First-principles data

HISS gives S substituting for Se (next to 3 Li, 2 Mn and 1 Sc) in Li2ScMnSe4 (space group P2/m) (1 in 16) a net spin moment of the cell of 16 μB and a largest spin moment on one atom of 4.298 μB.

HSE06 hybrid DFT gives neutral antisite cobalt on the chlorine sublattice (site 1 of 2) in Sc7CoCl12 (space group R-3) (40-atom supercell) a computed widest gap near the Fermi level of 0.446 eV, a computed gap between filled and empty levels of 0.446 eV, a net spin moment of the cell of 0.000 μB and a largest spin moment on one atom of 1.277 μB.

MS-PBEl gives HfZrCo2Zn2 (space group Pm) (remark: doubtful: it includes the strain energy of another functional's geometry) an energy of mixing from ZrCoZn and HfCoZn in the Cmcm structure of 1.330 meV/atom.

HSE06 hybrid DFT predicts that a neutral indium-site vacancy (site 5 of 7) in In7GaP7Sb (space group Cm) (32-atom supercell) (remark: doubtful: the moment doesn't fit the electron count, so bands are partly filled on this k-mesh) has a net spin moment of the cell of 1.501 μB and a largest spin moment on one atom of 0.380 μB.

GGA-PBEsol predicts that a palladium-on-silicon substitution (site 7 of 7) in 21R-silicon carbide (space group R3m) (4.76% Pd-doped) (remark: doubtful) has a computed widest gap near the Fermi level of 0.421 eV and a computed gap between filled and empty levels of 0.146 eV. Experiment gives undoped SiC (21R, R3m) a band gap of 2.86 eV (4.2 K, indirect, exciton gap (exciton binding energy not added)).

HSE06 hybrid DFT predicts that the (010) surface of Tl5F3Br2 (space group C2/m) (4.3 Å film) has an ionization energy of 5.8 eV.

N12 predicts that the CaNi2O5 (100) surface (space group Pmmn) (8.9 Å thick) (remark: doubtful: it includes the strain energy of another functional's geometry) has a surface energy of 0.5 J/m2.

HSEsol+SOC gives the ScBi3S6 (001) surface (space group P2_1/m) (11.0 Å thick) (remark: doubtful: it includes the strain energy of another functional's geometry) a surface energy of 0.2 J/m2.

AM05 predicts that Sc3In3TiSe8 (space group R-3m) (remark: doubtful: it includes the strain energy of another functional's geometry) has an energy of formation of -1.2 eV/atom.

GGA-PBEsol gives CsRb3Au4 (space group R-3m) (remark: doubtful: the gap is so narrow that the bands may be inverted) a mean electron mass of 0.22 m_e.

r2SCAN meta-GGA predicts that a lithium-on-palladium substitution in Zr2PdAu3 (space group P4mm) (on 1 of 4 sublattice sites) has a density of states within about 0.4 eV of the Fermi level of 0.419 states/eV per atom.

PET-OMAD-S (machine-learned potential) predicts that SrMg4Ga2 (space group Cmmm) has a shear modulus (Hill average) of 23.92 GPa, a Young's modulus (Hill average) of 59.46 GPa, a Poisson's ratio (Hill average) of 0.243, a longitudinal speed of sound in a polycrystal of 4.625 km/s, a transverse speed of sound in a polycrystal of 2.695 km/s and an elastic Debye temperature of 311.3 K.

GGA-PBEsol predicts that trinickel silicide (Ni3Si) (space group I4/mmm) has a volume of 10 Å³/atom.

N12 gives the TlHfSe2Cl (001) surface (space group P2_1/m) (8.5 Å thick) an electron affinity of 4.3 eV.

HSE06 hybrid DFT gives the WRhPt (100) surface (space group Imm2) (6.8 Å thick) a work function of 4.6 eV.

HISS gives TiNb2Ru3 (space group P4/mmm) a density of states within about 0.2 eV of the Fermi level of 0.693 states/eV per atom.